Y2CBr2 (R-3m), +2.4% shear strain between [11-20] and [0001] by r2SCAN+D3(BJ) => total energy per atom referenced to zero strain 0.402 meV/atom, tangential stress 0.226 GPa
orthorhombic ordered Ba₀.₇₅Ca₀.₂₅Te (Cmmm), +1% (001) biaxial strain by r2SCAN => total energy per atom referenced to zero strain 1.554 meV/atom, direction-averaged in-plane stress σip (positive for tension) 0.597 GPa
K2NiF4-type distrontium titanate, +0.5% (110) biaxial strain by PBEsol => total energy per atom referenced to zero strain 0.471 meV/atom, direction-averaged in-plane stress σip (positive for tension) 1.350 GPa
rhombohedral In₂GaAl₂N₅ (R3m), uniaxial strain ∥ [1-100]: +2% by SevenNet-0 (machine-learned potential) => total energy per atom referenced to zero strain 3.272 meV/atom, axial stress under uniaxial loading (tensile positive) 4.084 GPa
tetragonal ZrTe (zirconium monotelluride) (P4/nmm), +2.4% (001) biaxial strain by HSE06+D3(BJ) => total energy per atom referenced to zero strain 17.83 meV/atom, direction-averaged in-plane stress σip (positive for tension) 4.817 GPa
orthorhombic Au₄AgSn₃ (Pmm2), uniaxial strain ∥ [001]: +1% by PET-OMat-S (machine-learned potential) => total energy per atom referenced to zero strain 0.181 meV/atom, axial stress under uniaxial loading (tensile positive) 0.224 GPa
Sr2ZnTe2F2 (P-4m2), +2.4% biaxial strain in the (100) plane by SevenNet-0+D3(BJ) (machine-learned potential) => total energy per atom referenced to zero strain 5.823 meV/atom, direction-averaged in-plane stress σip (positive for tension) 1.666 GPa
monoclinic Ag₂Ga₂S₃Te (C2), -1.5% (001) biaxial strain by LDA => total energy per atom referenced to zero strain 2.412 meV/atom, direction-averaged in-plane stress σip (positive for tension) -1.132 GPa
orthorhombic Sr₂Mg₃O₅ (Immm), +1.6% [001] uniaxial strain, lateral dimensions fixed by PBEsol => total energy per atom referenced to zero strain 2.295 meV/atom, axial stress under uniaxial loading (tensile positive) 3.504 GPa
monoclinic CdZn₂Te₃ (Cc), +0.75% (001) biaxial strain by r2SCAN => total energy per atom referenced to zero strain 1.008 meV/atom, direction-averaged in-plane stress σip (positive for tension) 0.692 GPa
rhombohedral tetraaluminium tricarbide, +2% (10-10) biaxial strain by r2SCAN => total energy per atom referenced to zero strain 10.38 meV/atom, direction-averaged in-plane stress σip (positive for tension) 7.101 GPa
Ca3AlGa2Si2NbO14 (C2), -0.5% uniaxial strain along [100] by r2SCAN => total energy per atom referenced to zero strain 0.114 meV/atom, axial stress under uniaxial loading (tensile positive) -0.593 GPa
rhombohedral ordered Rb₂Se₀.₅Te₀.₅ (R-3m), (11-20) biaxial strain, ε∥ = -3.6%, ε⊥ = 0 by LDA => total energy per atom referenced to zero strain 14.98 meV/atom, direction-averaged in-plane stress σip (positive for tension) -1.665 GPa
stannite Cu₂CdSiTe₄ (I-42m), uniaxial strain ∥ [100]: -3% by PBEsol => total energy per atom referenced to zero strain 3.064 meV/atom, axial stress under uniaxial loading (tensile positive) -1.157 GPa
orthorhombic InTaO₄ (indium orthotantalate) (Cmmm), uniaxial strain ∥ [100]: -1% by PET-OMat-S (machine-learned potential) => total energy per atom referenced to zero strain 1.581 meV/atom, axial stress under uniaxial loading (tensile positive) -3.976 GPa
monoclinic LaCuSnS₃ (P2₁/m), -2% (001) biaxial strain by CHGNet 0.3.0 (machine-learned potential) => total energy per atom referenced to zero strain 2.449 meV/atom, direction-averaged in-plane stress σip (positive for tension) -0.803 GPa
orthorhombic AgNCO (Cmcm), (010) biaxial strain, ε∥ = +1.6%, ε⊥ = 0 by LDA (remark: doubtful: it relaxed to a cell whose proportions differ from the given one's by over 8%) => total energy per atom referenced to zero strain 0.785 meV/atom, direction-averaged in-plane stress σip (positive for tension) 0.951 GPa
Cs3K2AgSb2 (R-3m), -4.5% biaxial strain in the (0001) plane by OFR2 => total energy per atom referenced to zero strain 23.93 meV/atom, direction-averaged in-plane stress σip (positive for tension) -2.307 GPa
SrSnO3 (Imma), +2.25% shear strain between [010] and [100] by rigid-ion Morse (force field) => total energy per atom referenced to zero strain 1.770 meV/atom, tangential stress 1.909 GPa
trigonal ordered Ga₀.₂₅Al₀.₇₅N (P3m1), uniaxial strain ∥ [0001]: +1.5% by CHGNet 0.3.0 (machine-learned potential) => total energy per atom referenced to zero strain 1.861 meV/atom, axial stress under uniaxial loading (tensile positive) 3.784 GPa
anti-ReO3 tricopper nitride, (001) biaxial strain, ε∥ = +2.25%, ε⊥ = 0 by PBEsol+D3(BJ) => total energy per atom referenced to zero strain 14.73 meV/atom, direction-averaged in-plane stress σip (positive for tension) 7.792 GPa
monoclinic ordered CdSe₀.₂₅Te₀.₇₅ (Pm), -1.5% (001) biaxial strain by PBEsol => total energy per atom referenced to zero strain 2.901 meV/atom, direction-averaged in-plane stress σip (positive for tension) -0.948 GPa
monoclinic HfZrSe₂Te₂ (Cm), (100) biaxial strain, ε∥ = +3%, ε⊥ = 0 by rVV10 => total energy per atom referenced to zero strain 15.09 meV/atom, direction-averaged in-plane stress σip (positive for tension) 2.727 GPa
tetragonal FrNa₂AsS₄ (I-42m), +2.25% (100) biaxial strain by PET-MAD-S 1.6 (machine-learned potential) => total energy per atom referenced to zero strain 2.951 meV/atom, direction-averaged in-plane stress σip (positive for tension) 0.713 GPa
rhombohedral CoPtF₆ (R-3), -0.8% (10-10) biaxial strain by SevenNet-l3i5 (machine-learned potential) => total energy per atom referenced to zero strain 0.336 meV/atom, direction-averaged in-plane stress σip (positive for tension) -0.507 GPa
Mg2HgZn5Se8 (P3m1), +3% uniaxial strain along [11-20], other dimensions held by r2SCAN => total energy per atom referenced to zero strain 5.884 meV/atom, axial stress under uniaxial loading (tensile positive) 2.514 GPa
coesite (SiO2) (C2/c), -0.5% biaxial strain in the (010) plane by vdW-DF3-opt1 => total energy per atom referenced to zero strain 0.436 meV/atom, direction-averaged in-plane stress σip (positive for tension) -1.095 GPa
zircon-type LuVO4 (I41/amd), +1% uniaxial strain along [110] by r2SCAN => total energy per atom referenced to zero strain 0.323 meV/atom, axial stress under uniaxial loading (tensile positive) 0.819 GPa
Sc3Se2S (Immm), +2% uniaxial strain along [001], other dimensions held by SevenNet-0 (machine-learned potential) => total energy per atom referenced to zero strain 2.918 meV/atom, axial stress under uniaxial loading (tensile positive) 2.314 GPa
FrGaO2 (I-42d), -3.6% biaxial strain in the (001) plane by r2SCAN+D3(BJ)-ATM => total energy per atom referenced to zero strain 13.54 meV/atom, direction-averaged in-plane stress σip (positive for tension) -3.211 GPa
HfSiO4 (I41/amd), -3% biaxial strain in the (001) plane by PBEsol => total energy per atom referenced to zero strain 26.61 meV/atom, direction-averaged in-plane stress σip (positive for tension) -13.83 GPa
monoclinic Cs₂RbTlPd₂S₄ (Cm), shear strain of +3.38% between the [001] and [010] directions by r2SCAN => total energy per atom referenced to zero strain 2.273 meV/atom, tangential stress 0.758 GPa